Simulation summary

tin at the Σ5 (210)[001] symmetric tilt grain boundary in fcc iridium (lowest-energy site, one solute atom per 0.83 nm²) was studied in DFT-r2SCAN, where its shortest Sn-Ir distance from the solute equals 2.83 Å, its Bader charge of the Sn solute equals 1.05 e and its Voronoi volume of the Sn solute equals 17.8 Å³.